Computed values

N-decorated V_O near the interface between amorphous Al₂O₃ and the (-201) face of β-Ga₂O₃, 1.1 Å into the amorphous Al2O3 from interface 1 by HSE06 (remark: one site in one model; not checked against measurements) → energy required to remove the N atom to a free neutral atom at fixed defect charge +1 5.02 eV, energy required to remove the N atom to a free neutral atom at fixed defect charge 0 6.53 eV, binding energy (positive if bound) relative to a free N atom (Fermi level at the CBM of β-Ga2O3) 7.66 eV
IrH(PF₃)₄(ads) → Ir(PF₃)₄(ads) + H(ads) on Ir(111) at a CO precoverage of 5.6 nm⁻², 1.61 nm² cell by rev-vdW-DF2 (remark: the barrier may be too high, as the path starts above the reactants' lowest state) → TS Ir···H distance (bond cleavage) 2.40 Å, imaginary frequency of the transition state (magnitude, rigid slab) 106 cm⁻¹, net Bader charge on the adsorbate in the activated complex -0.06 e, zero-point vibrational energy correction to the forward reaction barrier -0.10 eV
8-formula-unit BaZrO₃ perovskite supercell with 1 La substituted for Ba and 1 N for O, lowest arrangement found, stress-free, space group P1, pseudocubic axes a ≤ b ≤ c by PBEsol (remark: not checked against measurements) → unit-cell dimension a 4.149 Å, lattice parameter b 4.155 Å, c lattice parameter 4.199 Å, V/Z 72.38 Å^3, ⟨B–X–B⟩ angle (B = octahedral cation, X = bridging anion) 165.9 °, maximum deviation from 90° of the angles between lattice vectors 0.1 °
O₂ on bare WC(0001) (W termination), coverage 1.14 per nm², intact by r2SCAN+rVV10 (remark: at best metastable, as a reacted form is lower in r2SCAN+rVV10) → surface deformation energy 0.22 eV, deformation energy of the adsorbate 0.10 eV, interaction term of the adsorption energy, with adsorbate and surface in their deformed geometries -1.20 eV, nonlocal dispersion contribution to the adsorption energy -0.13 eV, ZPE change on adsorption 0.04 eV, top harmonic vibrational wavenumber of the adsorbate 1274 cm⁻¹
H-terminated Si(100)-(2×1) (one H per dimer atom), band of the rock of CH3 bonded to N (the 3rd highest in wavenumber of 3 such; 4 modes per cell) at the reacting site after the step Si-H* + HfCp(NMe2)3 → Si-Hf(C5H5)(NMe2)2* + HNMe2, 1.2 nm² cell by rev-vdW-DF2 (remark: not checked against measurements; the product may have lower forms) → surface-normal component of the infrared intensity per cell 1.0 km/mol
amorphous InGaZnO_x (In/Ga/Zn molar ratio 1/2/1), In atom (bonded to 6 O; to 7 O without the defect; 2.39 Å from the defect) at an O vacancy (charge +2; the missing O was bonded to 1 In and 2 Ga; nearest metals In at 2.4 Å, Ga at 2.4 Å, Zn at 2.7 Å, Zn at 2.8 Å and Zn at 3.0 Å) by LAK on r2SCAN geometries (remark: such values missed their lab check, which had only other elements; a learned potential made the glass) → ¹¹⁵In quadrupole coupling C_Q (eQV_zz/h) -187 MHz
amorphous HfAl2O5, one N2 molecule, at one cell's bottleneck, in a ring of 4 Al, 2 Hf and 6 O atoms, centred 1.58 Å from the nearest atom of the undisturbed glass, closest contact N to O 2.06 Å by PBE0-D3(BJ) on r2SCAN+rVV10 geometries (remark: not checked against measurements; a learned potential made the glass; bonds of the glass change; for the intact gas, which may also react with the glass; the gas is partly an ion, which semilocal DFT favours; one of the path's saddles is unconfirmed, so the barrier may be too low; a lower path may be missing) → permeation activation energy E_P (maximum along the most favorable pathway through the glass, measured from the free gas) 5.60 eV, bottleneck energy of the easiest diffusion path through the glass, relative to the most stable site 3.75 eV
the reaction AlH3(N(CH3)3)* → AlH3* + N(CH3)3* on Al/Ni-terminated NiAl(110) precovered with 1.2 iPr-amd per nm², 1.64 nm² cell, iPr-amd: N,N'-diisopropylacetamidinate by RPBE//rev-vdW-DF2 (remark: only an estimate, as no saddle converged; the clean surface's cell may differ in width; the clean surface's value is doubtful) → transition-state energy relative to that on the clean surface, both referenced to the gas phase 0.72 eV
gaseous Te(OiPr)2, name: diisopropoxotellurium by ωB97M-V without VV10//ωB97X-D3(BJ) → total dipole moment 0.03 D
single Ti atom adsorbed at an A-type, square-microfaceted step of Cu(111) by PBEsol (remark: the same calculation in r2SCAN+rVV10 missed its lab check on metal adatoms; the adatom is metastable, as it's lower once it enters or rearranges the surface) → adsorption energy at the base of the step, with respect to an isolated atom (negative means binding) -4.870 eV
zero-bias junction of FE Hf₀.₅Zr₀.₅O₂(001) (Pca2_1) with Ta-terminated TaN(111) on both sides, 8 cation planes thick, ordered alloy, rock-salt TaN strained to fit the film, abrupt single-domain model, polarization counted from cubic fluorite, with 1/2 O removed and 1/2 F added for each outermost cation at its top interface, at the top electrode by PBEsol with a finer k-mesh on r2SCAN+rVV10 geometries (remark: the same calculation in r2SCAN+rVV10 missed its lab check; an electrode reconstructed; includes any change in the interface's bonding) → electron barrier with polarization pointing away from the electrode minus that with it pointing toward the electrode -0.34 eV
Mo(110)/wz-Al₀.₆₇Sc₀.₃₃N(0001)/Mo(110) heterostructure under short-circuit conditions, 8 cation planes thick, ordered alloy with zigzag chains of the rarer cation, bcc Mo strained to fit the film, single domain, with Ti in place of the metal of the electrode's first plane at its top interface, polarized toward the top interface by PBEsol on r2SCAN+rVV10 geometries (remark: not checked against measurements; an interface reacted) → ΔSBH_n (top interface, relative to unmodified) -0.52 eV